Q: What does PBEsol+D3(BJ)-ATM give for CaCdAsH (P6_3mc, no. 186)?
A: The low-frequency dielectric constant is 15.5.

Task: estimate the r2SCAN result for Ti2Cd (I4/mmm, no. 139) (fixed Ti2Zn cell).
Answer: mean distance to the closest neighbouring atom 2.732 Å and mean Cd-site bond distance (CN = 12) 2.878 Å

Task: estimate the HSE06 result for YGe3 (Pm-3m, no. 221).
Answer: K0 76 GPa

Q: What does PBEsol give for Ag5Al (P4/mmm) (at 6 GPa)?
A: The cell volume per atom is 15.7 Å^3/atom.